Computed values

r²SCAN+rVV10 predicts that a sheet of β-InSe (space group P63/mmc) (2 layers) has an ionization energy of 5.95 eV.
r²SCAN+rVV10 gives the Ni1 O5 Ti2(001) surface (space group Cmcm) (9.8 Å thick film) an ionization energy of 5.24 eV.
r2SCAN predicts that a sheet of Sb2S3 has an ionization energy of 5.67 eV.
r2SCAN predicts that the As1 Ga2 Sb1(110) surface (space group I-42d) (6.3 Å thick film) has an ionization energy of 4.98 eV.
LDA gives a Te atom occupying a Se lattice site (site 1 of 2) in a sheet of In2 S1 Se2 (1/8 substitution) an ionization energy of 5.98 eV.
PBEsol gives the Ag1 Ba1 Na1 Se4 Sn1(100) surface (space group I-4) (3.7 Å thick film) an ionization energy of 5.84 eV.
HSE06 gives a (001) film of Mg1 O4 Ru1 (t_film ≈ 8 Å, surface ∥ parent {101}_tet, Se replacing the outermost O) (remark: doubtful) an ionization energy of 6.51 eV.
r²SCAN+D3(BJ)-ATM predicts that the Mg2 O3 Sr1(010) surface (space group Immm) (8.3 Å thick film) has an ionization energy of 4.61 eV.
r2SCAN gives the O4 Ta1 V1(010) surface (space group P21/c) (4.7 Å thick film) an ionization energy of 5.68 eV.
PBEsol gives the Cd3 S2 Te3 Zn2(100) surface (space group Imm2) (4.3 Å thick film) an ionization energy of 5.07 eV.
LDA predicts that the Na1 O2 S1(001) surface (space group P2/c) (5.8 Å thick film) has an ionization energy of 4.51 eV.
PBEsol gives the (100) surface of gallium tantalate (GaTaO4) (space group C2/m) (18.0 Å thick film) an ionization energy of 4.66 eV.
PBEsol+D3 gives the Ag2 Cd1 S2 Se2 Si1(110) surface (space group Fmm2) (8.5 Å thick film) an ionization energy of 5.52 eV.
rVV10 predicts that a sheet of Hf1 Se3 Sn1 (space group P21/m) (layer count 2) has an ionization energy of 5.04 eV.
PBEsol predicts that the (100) surface of K2MgGeS4 (space group C2) (7.1 Å film) has an ionization energy of 4.72 eV.
r²SCAN+SOC predicts that the As1 Li2 S4 Tl1(100) surface (space group I-42m) (16.5 Å thick film) has an ionization energy of 6.18 eV.
r²SCAN+D3(BJ) predicts that the (101) surface of NaTlO2 (space group I41/amd) (8.5 Å film) has an ionization energy of 4.89 eV.
N12 gives the Pb2 S1 Se2 Sn1(100) surface (space group Imm2) (6.3 Å thick film) an ionization energy of 4.25 eV.
LDA gives the Al3 As3 In1 Sb1(11-20) surface (space group P3m1) (10.4 Å thick film) an ionization energy of 5.11 eV.
rMGGAC predicts that a sheet of chromium disulfide (CrS2) (space group R3m) (layer count 3) (remark: doubtful) has an ionization energy of 5.88 eV.
r²SCAN+rVV10 gives the Br1 H1 O1 Rb2(010) surface (space group P21/m) (6.6 Å thick film) an ionization energy of 4.63 eV.
HSE12 predicts that the Mg3 Mn1 O4(100) surface (space group I4/mmm) (10.6 Å thick film) (remark: not the ground state; doubtful: this k-mesh is coarse for a metal) has an ionization energy of 3.49 eV.
HISS+SOC predicts that the In2 P1 Sb1(010) surface (space group Cm) (10.9 Å thick film) has an ionization energy of 5.34 eV.
PBEsol gives the Ga2 S1 Se2(010) surface (space group Cm) (7.5 Å thick film) an ionization energy of 5.96 eV.